DFT results

According to PBEsol, V substituting for Te (site 1 of 2) in YAgTe2O8 in I-4 (1 in 8) has a net spin magnetic moment per cell of 1 Bohr magnetons and a maximum local spin moment of 0.147 Bohr magnetons.

At the Hartree-Fock level, a Se-for-Ge substitution (Se_Ge) in orthorhombic CuGeO3 (12.5% Se-doped) (remark: not the ground state) shows a net spin magnetic moment per cell of 8 Bohr magnetons and a maximum local spin moment of 0.935 Bohr magnetons.

At the vdW-DF-C09 level, an Au-for-Y substitution (Au_Y) (site 2 of 4) in Ba3Y4O9 in R3 (1/8 substitution) (remark: doubtful: the cell's symmetry or starting geometry may have kept it from a lower structure) shows a net spin magnetic moment per cell of 2 Bohr magnetons and a maximum local spin moment of 0.671 Bohr magnetons.

At the RS-DDH level, a neutral H interstitial in Cd2HgZn3Se6 in P3m1 (36-atom cell) (remark: doubtful) shows a net spin magnetic moment per cell of 0.500 Bohr magnetons and a maximum local spin moment of 0.089 Bohr magnetons.

According to PBEsol+U, a Co-for-Zn substitution (Co_Zn) in ilmenite ZnSnO3 (1/8 substitution) has a net spin magnetic moment per cell of 3 Bohr magnetons and a maximum local spin moment of 2.722 Bohr magnetons.

According to r²SCAN, a Fe-for-Mn substitution (Fe_Mn) in stannite CuMn2InSe4 (1/8 substitution) has a net spin magnetic moment per cell of 1 Bohr magnetons and a maximum local spin moment of 4.353 Bohr magnetons.

At the AM05 level, a Cr-for-Ga substitution (Cr_Ga) in 3R-AgGaO2 (25% Cr-doped) shows a net spin magnetic moment per cell of 3 Bohr magnetons and a maximum local spin moment of 2.723 Bohr magnetons.

At the vdW-DF2 level, a N-for-O substitution (N_O) (site 4 of 4) in SrVSi2O7 in Cmcm (1/28 substitution) shows a net spin magnetic moment per cell of 3.001 Bohr magnetons and a maximum local spin moment of 0.955 Bohr magnetons.

According to PBEsol, a neutral Sc vacancy defect (Vac_Sc) (site 3 of 3) in Y4Sc3InN8 in R3m (48 atoms per supercell) (remark: doubtful: the moment doesn't fit the electron count, so bands are partly filled on this k-mesh) has a net spin magnetic moment per cell of 1.769 Bohr magnetons and a maximum local spin moment of 0.250 Bohr magnetons.

According to GAM, a Cl-for-S substitution (Cl_S) (next to 4 Mg) in Mg3Cd3S2Se4 in P3m1 (1/8 substitution) (remark: doubtful: the moment doesn't fit the electron count, so bands are partly filled on this k-mesh) has a net spin magnetic moment per cell of 0.548 Bohr magnetons and a maximum local spin moment of 0.014 Bohr magnetons.

According to r2SCAN+D3(BJ), a neutral O vacancy defect (Va_O) (site 2 of 2) in Ca2VO3 in Immm (36 atoms per supercell) has a net spin magnetic moment per cell of 0.000 Bohr magnetons and a maximum local spin moment of 2.377 Bohr magnetons.

According to PBEsol, a neutral Rb vacancy defect (Vac_Rb) in RbTbS2 in R-3m (28 atoms per supercell) has a net spin magnetic moment per cell of 43 Bohr magnetons and a maximum local spin moment of 5.933 Bohr magnetons.

According to r²SCAN, a neutral O vacancy (site 1 of 3) in Ni2P2O7 in C2/m (33-atom cell) (remark: not the ground state) has a net spin magnetic moment per cell of 12 Bohr magnetons and a maximum local spin moment of 1.732 Bohr magnetons.

At the r²SCAN level, Li substituting for Si in beta-Si3N4 in P63/m (1 in 18) shows a net spin magnetic moment per cell of 3 Bohr magnetons and a maximum local spin moment of 0.575 Bohr magnetons.

At the r2SCAN+rVV10 level, As substituting for Mn (11-fold site) in Mn2Ge in P63/mmc (1 in 24) (remark: doubtful) shows a net spin magnetic moment per cell of 74.21 Bohr magnetons.

At the r²SCAN level, a Ru-for-vanadium substitution (Ru_V) in α-V2O5 (1/8 substitution) shows a net spin magnetic moment per cell of 1 Bohr magnetons and a maximum local spin moment of 0.409 Bohr magnetons.

At the r²SCAN level, Ir substituting for Ge in half-Heusler TiPtGe in F-43m (1 in 8) (remark: doubtful) shows a net spin magnetic moment per cell of 1 Bohr magnetons and a maximum local spin moment of 0.560 Bohr magnetons.

At the WC level, an As-for-O substitution (As_O) in scheelite-type ZrSiO4 (1/16 substitution) shows a net spin magnetic moment per cell of 1 Bohr magnetons and a maximum local spin moment of 0.451 Bohr magnetons.

At the PBEsol level, an As-for-S substitution (As_S) (site 3 of 3) in Y3MnAlS7 in P6_3 (1/14 substitution) (remark: not the ground state; doubtful: the moment doesn't fit the electron count, so bands are partly filled on this k-mesh) shows a net spin magnetic moment per cell of 8.5 Bohr magnetons and a maximum local spin moment of 3.694 Bohr magnetons.

According to PBEsol, a neutral F vacancy (3-fold site) in CaAg2GeF8 in Cmmm (24-atom cell) (remark: doubtful) has a net spin magnetic moment per cell of 0.185 Bohr magnetons and a maximum local spin moment of 0.031 Bohr magnetons.

According to r²SCAN, a neutral Cs interstitial in Cs2BiCl5 in I4mm (32-atom cell) has a net spin magnetic moment per cell of 1 Bohr magnetons and a maximum local spin moment of 0.358 Bohr magnetons.

At the r2SCAN+rVV10 level, Mn substituting for Cu (site 1 of 2) in Cu2InAlS3Se in P1 (1 in 8) shows a net spin magnetic moment per cell of 4.056 Bohr magnetons and a maximum local spin moment of 4.101 Bohr magnetons.

At the PBEsol level, a neutral Zn vacancy defect (Vac_Zn) (site 1 of 2) in Cd2HgZn2S5 in Cm (30 atoms per supercell) (remark: doubtful: the moment doesn't fit the electron count, so bands are partly filled on this k-mesh) shows a net spin magnetic moment per cell of 0.504 Bohr magnetons and a maximum local spin moment of 0.054 Bohr magnetons.

At the rVV10 level, a B-for-Se substitution (B_Se) in beta-InSe in P6_3/mmc (1/16 substitution) shows a net spin magnetic moment per cell of 1 Bohr magnetons and a maximum local spin moment of 0.197 Bohr magnetons.